Simulation summary

hybrid DFT (HSE06) predicts that oxygen vacancy (V_O) close to the interface between amorphous SiO2 and amorphous InGaZnO4 (model 2) (2.3 Å into the amorphous InGaZnO4 from interface 1, total charge 0, reaction: the O vacancy + H2 → 2 H on its cations) (remark: one path at one site in one model; not checked against measurements) has an initial-state energy relative to the isolated neutral site and gas-phase H2 of 0.44 eV, a transition-state energy relative to the isolated neutral site and gas-phase H2 of 1.39 eV and an energy change from the isolated neutral site and gaseous H2 to the final state of -0.31 eV.

r²SCAN+rVV10 gives a regular Al-O bond near the interface of amorphous Al2O3 on amorphous InGa3Zn2O8 (0.8 Å into the amorphous Al2O3 from interface 2, total charge 0, reaction: Al-O + H2 → Al-H + H-O) (remark: one path at one site in one model; not checked against measurements) an initial-state energy relative to the isolated neutral site and gas-phase H2 of 0.87 eV, a transition-state energy relative to the isolated neutral site and gas-phase H2 of 1.14 eV and an energy change from the isolated neutral site and gaseous H2 to the final state of 1.00 eV.

hybrid DFT (HSE06) gives an oxygen vacancy (V_O) in the vicinity of the β-Ga2O3(-201)/amorphous Al2O3 interface (6.0 Å into the β-Ga2O3 from interface 1, total charge 0, reaction: the O vacancy + H2 → 2 H on its cations) (remark: one path at one site in one model; the H2 is bound to the site; the start is hardly a minimum; not checked against measurements) an initial-state energy relative to the isolated neutral site and gas-phase H2 of 2.72 eV.

DFT (r2SCAN) gives regular Si-Si bond near the SiO2/Si(001) interface (0.2 Å into the amorphous SiO2 from interface 2, total charge 0, reaction: Si-Si + H2 → Si-H + H-Si) (remark: one path at one site in one model; not checked against measurements) an initial-state energy relative to the isolated neutral site and gas-phase H2 of 0.34 eV and an energy change from the isolated neutral site and gaseous H2 to the final state of 0.62 eV.

RPBE gives near-interface oxygen vacancy in a-ZrO2/a-Al2O3 (0.1 Å into the amorphous Al2O3 from interface 1, total charge 0, reaction: the O vacancy + H2 → 2 H on its cations) (remark: one path at one site in one model; the start was held apart, and is no minimum; the H2 is bound to the site; not checked against measurements) an initial-state energy relative to the isolated neutral site and gas-phase H2 of 1.18 eV.

HISS predicts that near-interfacial V_O in Si0.5Ge0.5(001)/SiO2/HfO2 (Si0.5Ge0.5 pseudomorphic to Si) (0.3 Å into the Si0.5Ge0.5 from interface 1, the upper (001) face of Si0.5Ge0.5 against SiO2, total charge 0, reaction: Si-Si + H2 → Si-H + H-Si) (remark: one path at one site in one model; not checked against measurements) has an initial-state energy relative to the isolated neutral site and gas-phase H2 of -0.24 eV, a transition-state energy relative to the isolated neutral site and gas-phase H2 of 2.32 eV and an energy change from the isolated neutral site and gaseous H2 to the final state of 0.53 eV.

r²SCAN+rVV10 predicts that near-interface oxygen vacancy in a-Al2O3/a-InGaZnO4 (0.2 Å into the amorphous InGaZnO4 from interface 1, total charge 0, reaction: the O vacancy + H2 → 2 H on its cations) (remark: one path at one site in one model; not checked against measurements) has an initial-state energy relative to the isolated neutral site and gas-phase H2 of 0.25 eV and an energy change from the isolated neutral site and gaseous H2 to the final state of 0.74 eV.

DFT (r2SCAN) gives an O vacancy near the interface of Al2O3 on GaN(0001) (2.7 Å into the amorphous Al2O3 from interface 1, the Ga face, (0001), of GaN against Al2O3, total charge 0, reaction: the O vacancy + H2 → 2 H on its cations) (remark: one path at one site in one model; the reactants have a lower arrangement; not checked against measurements) an initial-state energy relative to the isolated neutral site and gas-phase H2 of 0.87 eV.

DFT (r2SCAN) predicts that near-interface oxygen vacancy in a-HfO2/a-InGaZn4O7 (6.6 Å into the amorphous InGaZn4O7 from interface 2, total charge 0, reaction: the O vacancy + H2 → 2 H on its cations) (remark: one path at one site in one model; not checked against measurements) has an initial-state energy relative to the isolated neutral site and gas-phase H2 of 0.84 eV, a transition-state energy relative to the isolated neutral site and gas-phase H2 of 1.64 eV and an energy change from the isolated neutral site and gaseous H2 to the final state of 0.34 eV.

HISS gives an O vacancy near the interface of amorphous Al2O3 on bixbyite In2O3(001) (2.4 Å into the bixbyite In2O3 from interface 1, total charge 0, reaction: the O vacancy + H2 → 2 H on its cations) (remark: one path at one site in one model; not checked against measurements) an initial-state energy relative to the isolated neutral site and gas-phase H2 of 1.38 eV and a transition-state energy relative to the isolated neutral site and gas-phase H2 of 1.78 eV.

RPBE gives an O vacancy near the interface of SiO2 on relaxed Si0.25Ge0.75(001) (0.1 Å into the Si0.25Ge0.75 from interface 1, total charge 0, reaction: Si-Si + H2 → Si-H + H-Si) (remark: one path at one site in one model; the reactants have a lower arrangement; not checked against measurements) an initial-state energy relative to the isolated neutral site and gas-phase H2 of 0.96 eV.

r²SCAN+rVV10 predicts that a regular Al-O bond near the interface of amorphous Al2O3 on amorphous SiO2 (0.6 Å into the amorphous Al2O3 from interface 1, total charge 0, reaction: Al-O + H2 → Al-H + H-O) (remark: one path at one site in one model; not checked against measurements) has an initial-state energy relative to the isolated neutral site and gas-phase H2 of 0.07 eV, a transition-state energy relative to the isolated neutral site and gas-phase H2 of 2.14 eV and an energy change from the isolated neutral site and gaseous H2 to the final state of 1.48 eV.